{"compound": "bare W(110)", "system": "ordered monolayer of the alkyne C6H10 (R-C≡CH → RCC* + ½ H2, R = butyl), 3.54 molecules per nm², 1 per cell", "method": "rev-vdW-DF2", "remark": "this kind of calculation missed its lab check; such changes were mostly too negative", "work function change upon coating [eV]": -1.10}
{"compound": "bare Ru(0001)", "system": "ordered monolayer of the carboxylic acid C9H18O2 (R-COOH → RCOO* + ½ H2, R = octyl), 5.29 molecules per nm², 1 per cell", "method": "rev-vdW-DF2", "remark": "this kind of calculation missed its lab check; such changes were mostly too negative", "work function change upon coating [eV]": -1.84}
{"compound": "bare Mo(110) substrate", "system": "ordered monolayer of the alcohol C18H38O (R-OH → RO* + ½ H2, R = octadecyl), coverage 4.77 molecules nm⁻², 1 per surface cell", "method": "rev-vdW-DF2", "remark": "this kind of calculation missed its lab check; such changes were mostly too negative", "work function change upon coating [eV]": -2.11}
{"compound": "bare Ag(111) substrate", "system": "ordered monolayer of the thiol C2H6S (R-SH → RS* + ½ H2, R = ethyl), coverage 3.97 molecules nm⁻², 2 per surface cell", "method": "r2SCAN+rVV10 on rev-vdW-DF2 geometries", "remark": "this kind of calculation missed its lab check; without the metal adatoms that real thiolates bind; such changes were mostly too negative", "work function change upon coating [eV]": -0.53}
{"compound": "bare α-Al2O3(0001)", "system": "ordered monolayer of the phosphonic acid C11H23O3P (R-PO(OH)2 → RPO3H* + H*, R = undec-10-enyl, H* on a surface anion), 2.56 molecules per nm², 1 per cell", "method": "rev-vdW-DF2", "remark": "this kind of calculation missed its lab check; such changes were mostly too negative; protons moved, so the layer isn't quite the equation's product; includes a rearrangement of the surface", "work function shift ΔΦ on coating (vacuum-level step, excluding band bending) [eV]": -0.28}
{"compound": "(101)-oriented α-cristobalite SiO₂ with 4.9 × 10¹⁴ single ≡Si-OH groups per cm²", "system": "ordered monolayer of the silanetriol C4H12O3Si (O-H* + R-Si(OH)3 → O-Si(OH)2R* + H2O, R = butyl), coverage 2.45 molecules nm⁻², 1 per surface cell", "method": "r2SCAN+rVV10 on rev-vdW-DF2 geometries", "remark": "this kind of calculation missed its lab check; such changes were mostly too negative; the silanes aren't cross-linked", "work function shift ΔΦ on coating (vacuum-level step, excluding band bending) [eV]": -0.01}
{"compound": "bare Cu(111)", "system": "ordered monolayer of the phosphonic acid C12H24F3O3P (R-PO(OH)2 → RPO3H* + ½ H2, R = 12,12,12-trifluorododecyl), 4.55 molecules per nm², 1 per cell", "method": "rev-vdW-DF2", "remark": "this kind of calculation missed its lab check; such changes were mostly too negative", "work function change upon coating [eV]": -0.11}
{"compound": "bare m-WO₃(001) surface", "system": "ordered monolayer of the thiol C11H24S (R-SH → RS* + H*, R = undecyl, H* on a surface anion), coverage 1.84 molecules nm⁻², 1 per surface cell", "method": "r2SCAN+rVV10 on rev-vdW-DF2 geometries", "remark": "this kind of calculation missed its lab check; such changes were mostly too negative; protons moved, so the layer isn't quite the equation's product", "work function shift ΔΦ on coating (vacuum-level step, excluding band bending) [eV]": -1.17}